Calculated properties

Formula & Symmetry & Case & Functional & Result \\
\hline
ScSbSe & I4/mmm & - & DFT (PBEsol) & E$_f$ -1.06 eV per atom \\
tetragonal Ta$_4$GaSi & I422 & with the lattice vectors of Zr$_4$GaSi & HISS & calculated bandgap 0.00 eV \\
hexagonal CsLiS & P$\bar{6}$m2 & - & DFT (PBEsol) & mean atomic volume 26.5 Å^3/atom \\
tetragonal MgZnGeSe$_4$ & I$\bar{4}$ & - & PBEsol+D3(BJ) & E$_f$ -0.59 eV per atom \\